Computed values

monoclinic Ag2Al2SSe3 (C2) by r2SCAN => C46 -2.1 GPa
orthorhombic Ba4CCaCu2O9 (Amm2) by r2SCAN (remark: Its Cu is formally divalent, but has no moment here. Opposed spins weren't tried, and may lie lower and have a far wider gap, so this state and its values may be false) => C44 36.5 GPa, C55 29.7 GPa, C66 14.1 GPa
orthorhombic BiMgSbSr2 (Cmc21) by r²SCAN+rVV10 and r²SCAN => C11 79.4 GPa, C12 26.1 GPa, C13 23.9 GPa, C22 59.7 GPa, C23 22.6 GPa, C33 32.5 GPa
orthorhombic Bi6Ca4O13 (Amm2) by r2SCAN => C11 136 GPa, C12 36.2 GPa, C13 51.0 GPa, C22 88.4 GPa, C23 33.1 GPa, C33 131 GPa
monoclinic Ag2CdSSe3Si (Cm) by r²SCAN+rVV10 and r²SCAN => C11 81.9 GPa, C12 39.1 GPa, C13 49.1 GPa, C22 80.1 GPa, C23 48.0 GPa, C33 68.6 GPa
Ca2WO5 (C2) by r2SCAN => C11 127 GPa, C12 59.8 GPa, C13 60.0 GPa, C22 100 GPa, C23 72.2 GPa, C33 190 GPa
monoclinic Ag2GeHgS2Se2 (C2) by r²SCAN+rVV10 and r²SCAN => C46 0.0 GPa
monoclinic Al2GaSb3 (Cc) by r²SCAN+rVV10 and r²SCAN => C44 29.4 GPa, C55 29.2 GPa, C66 35.6 GPa, C15 9.1 GPa, C25 -8.9 GPa, C35 -0.1 GPa
GaTaO4 (Pnc2) by r2SCAN => C44 73.8 GPa, C55 67.1 GPa, C66 110 GPa
monoclinic CaCrLaO6Sn (Pc) by r²SCAN+U and HSE06 => C46 1.4 GPa
cubic Ag3Se4V (P-43m) by r²SCAN+rVV10 and r²SCAN => C11 45.0 GPa, C12 13.7 GPa, C44 4.4 GPa
tetragonal AgAlGeSe4 (I-4) by r²SCAN+rVV10 and r²SCAN => C11 56.3 GPa, C12 24.6 GPa, C13 35.4 GPa, C33 55.3 GPa, C44 28.0 GPa, C66 25.1 GPa
monoclinic LaMgO6RuSr (Pc) by r²SCAN and HSE06 => C44 85.9 GPa, C55 85.4 GPa, C66 76.4 GPa, C15 -5.2 GPa, C25 -1.4 GPa, C35 2.0 GPa
sodalite-type Mg4N12P6S by r2SCAN => C11 232 GPa, C12 114 GPa, C44 94.8 GPa
ZnGa2S4 (P-42m) by r2SCAN => C11 89.1 GPa, C12 53.4 GPa, C13 39.9 GPa, C33 83.2 GPa, C44 44.7 GPa, C66 58.1 GPa
monoclinic Ga2S3 (Cc) by r2SCAN => C11 76.8 GPa, C12 21.5 GPa, C13 17.7 GPa, C22 67.5 GPa, C23 14.2 GPa, C33 109 GPa